Calculated properties

[r2SCAN] Sr3Al2O6 (I4/mmm): hole polaron level above the VBM = 0.96 eV, hole self-trapping energy = 0.26 eV
[r2SCAN] Cs2TeBrClF4 (C2/c): hole polaron level above the VBM = 3.26 eV, hole self-trapping energy = 1.37 eV
[r2SCAN] Hf15Ca16TeO48 (P1): hole polaron level above the VBM = 2.04 eV, hole self-trapping energy = 0.90 eV
[r2SCAN] BaLa2O4 (Pnma): hole polaron level above the VBM = 1.20 eV, hole self-trapping energy = 0.45 eV
[r2SCAN+rVV10] K5LiIn2NHS5 (Cc): hole polaron level above the VBM = 1.57 eV, hole self-trapping energy = 0.75 eV
[r2SCAN] β-TaLi3O4: hole polaron level above the VBM = 2.38 eV, hole self-trapping energy = 0.82 eV